Simulation summary

| crystal | system | theory | remark | result |
|---|---|---|---|---|
| reaction Al(CH3CH(CH2)CH3)2(CH3CH(CH3)O)* → Al(CH3CH(CH2)CH3)(CH3CH(CH3)O)* + CH3CH(CH2)CH3* on Al-terminated γ-TiAl(110) | - | harmonic transition-state theory on r²SCAN+rVV10//rev-vdW-DF2 | the same calculation in rev-vdW-DF2 missed its lab check on barriers; the slab's lower magnetic state isn't used | log10 of the forward rate constant in s⁻¹ (200 °C) 11.5; log10 of the forward rate constant in s⁻¹ (300 °C) 11.7; log10 of the forward rate constant in s⁻¹ (400 °C) 11.8; log10 of the backward rate constant in s⁻¹ (300 °C, per site at unit coverages) 10.1; log10 of the reaction probability per collision from the gas (300 °C) 0.0 |
| the reaction CH3NH* → CH3* + NH* on Si-terminated IrSi(011) (axes b < a < c) | - | harmonic transition-state theory on rev-vdW-DF2 | this method missed its lab check on barriers | log10 of the forward rate constant in s⁻¹ (200 °C) -14.7; log10 of the forward rate constant in s⁻¹ (300 °C) -9.8; log10 of the forward rate constant in s⁻¹ (400 °C) -6.4; log10 of the backward rate constant in s⁻¹ (300 °C, per site at unit coverages) -7.1 |
| the reaction Rh(C2H4)2(Cp)* → Rh(C2H4)2* + (Cp)* on Rh(111) precovered with 12.7 H per nm² | 1.57 nm² cell | harmonic transition-state theory on optB88-vdW//rev-vdW-DF2 | the same calculation in rev-vdW-DF2 missed its lab check on clean surfaces' barriers; DFT didn't follow the whole path; the saddle is mainly another motion than the bond's breaking; may be too fast, as any rise to the separated fragments isn't counted | log10 of the forward rate constant in s⁻¹ (200 °C) 7.8; log10 of the forward rate constant in s⁻¹ (300 °C) 8.6; log10 of the forward rate constant in s⁻¹ (400 °C) 9.2 |
| reaction Ru(C6H6)(chd)* → Ru(C6H6)* + chd* on Al-terminated RuAl(100) | chd: 1,3-cyclohexadiene | harmonic transition-state theory on RPBE//rev-vdW-DF2 | a lower path, on which other bonds change too, may exist; a much lower path may exist; no saddle, and the path may rise further; the reactant is unbound in this method, so this means little | log10 of the forward rate constant in s⁻¹ (200 °C) -26.3; log10 of the forward rate constant in s⁻¹ (300 °C) -19.5; log10 of the forward rate constant in s⁻¹ (400 °C) -14.8 |
| the reaction Ru(EtCp)* + H* → Ru* + EtCpH* on Ru(0001) | EtCpH: 1-ethylcyclopentadiene | harmonic transition-state theory on rev-vdW-DF2 | this method missed its lab check on barriers; the saddle has no imaginary mode on a rigid slab; the saddle is only one stage's, and another may be higher; DFT didn't follow the whole path | log10 of the forward rate constant in s⁻¹ (200 °C, per site at unit coverages) -5.5; log10 of the forward rate constant in s⁻¹ (300 °C, per site at unit coverages) -2.6; log10 of the forward rate constant in s⁻¹ (400 °C, per site at unit coverages) -0.5; log10 of the backward rate constant in s⁻¹ (300 °C, per site at unit coverages) 5.4 |
| AlH2(CH3)_ads → AlH(CH3)_ads + H_ads on aluminum-terminated Al3Ta(110) | - | harmonic transition-state theory on optB88-vdW//rev-vdW-DF2 | the same calculation in rev-vdW-DF2 missed its lab check on barriers | log10 of the forward rate constant in s⁻¹ (200 °C) 6.1; log10 of the forward rate constant in s⁻¹ (300 °C) 7.5; log10 of the forward rate constant in s⁻¹ (400 °C) 8.5; log10 of the reaction probability per collision from the gas (300 °C) 0.0 |
| the reaction Cu(acac)* + O* → Cu(CH3C(O)CHC(CH2)O)* + OH* on Cu(111) | acac: acetylacetonate | harmonic transition-state theory on RPBE//rev-vdW-DF2 | - | log10 of the forward rate constant in s⁻¹ (200 °C, per site at unit coverages) -0.4; log10 of the forward rate constant in s⁻¹ (300 °C, per site at unit coverages) 1.6; log10 of the forward rate constant in s⁻¹ (400 °C, per site at unit coverages) 3.1; log10 of the backward rate constant in s⁻¹ (300 °C, per site at unit coverages) 8.9 |
| the reaction Al(C2H5)2Br* → Al(C2H5)2* + Br* on Al/Sc-terminated Al3Sc(111) | - | harmonic transition-state theory on r²SCAN+rVV10//rev-vdW-DF2 | the same calculation in rev-vdW-DF2 missed its lab check on barriers; an earlier saddle may be higher; no saddle was found on the path | log10 of the forward rate constant in s⁻¹ (200 °C) 13.0; log10 of the forward rate constant in s⁻¹ (300 °C) 13.1; log10 of the forward rate constant in s⁻¹ (400 °C) 13.1; log10 of the backward rate constant in s⁻¹ (300 °C, per site at unit coverages) 11.5; log10 of the reaction probability per collision from the gas (300 °C) 0.0 |
| the reaction cyclo[CH(SiH2)CHCHCHCH]* → (Cp)* + SiH2* on Si-terminated MnP-type RhSi(011) (axes b < a < c) | - | harmonic transition-state theory on r²SCAN+rVV10//rev-vdW-DF2 | the same calculation in rev-vdW-DF2 missed its lab check on barriers | log10 of the forward rate constant in s⁻¹ (200 °C) 4.8; log10 of the forward rate constant in s⁻¹ (300 °C) 6.4; log10 of the forward rate constant in s⁻¹ (400 °C) 7.6; log10 of the backward rate constant in s⁻¹ (300 °C, per site at unit coverages) 10.7 |
| SiHF(a) → SiH(a) + F(a) on Si-terminated C54-TiSi2(111) with 17.6 atoms/nm² of predeposited Si | surface cell area 1.36 nm² | harmonic transition-state theory on r²SCAN+rVV10//rev-vdW-DF2 | the same calculation in rev-vdW-DF2 missed its lab check on clean surfaces' barriers; the surface itself rearranges; the layer rearranges into a lower form than its reference; the layer has a lower arrangement that the search missed; the search may have missed a lower arrangement of the layer | log10 of the forward rate constant in s⁻¹ (200 °C) -0.2; log10 of the forward rate constant in s⁻¹ (300 °C) 2.1; log10 of the forward rate constant in s⁻¹ (400 °C) 3.7 |
| the reaction C2H2* → 2 CH* on Si-terminated TiSi(210) (axes b < c < a) | - | harmonic transition-state theory on r²SCAN+rVV10//rev-vdW-DF2 | the same calculation in rev-vdW-DF2 missed its lab check on barriers | log10 of the forward rate constant in s⁻¹ (200 °C) -0.7; log10 of the forward rate constant in s⁻¹ (300 °C) 1.8; log10 of the forward rate constant in s⁻¹ (400 °C) 3.6; log10 of the backward rate constant in s⁻¹ (300 °C, per site at unit coverages) 3.7; log10 of the reaction probability per collision from the gas (300 °C) 0.0 |
| reaction Ir(MeCp)(chd)* + O* → Ir(cyclo[CH2CHCHCHCHCH])(MeCp)* + OH* on Ir(211) | chd: 1,3-cyclohexadiene | harmonic transition-state theory on optB88-vdW//rev-vdW-DF2 | the same calculation in rev-vdW-DF2 missed its lab check on barriers; a much lower path may exist | log10 of the forward rate constant in s⁻¹ (200 °C, per site at unit coverages) -7.0; log10 of the forward rate constant in s⁻¹ (300 °C, per site at unit coverages) -3.7; log10 of the forward rate constant in s⁻¹ (400 °C, per site at unit coverages) -1.3 |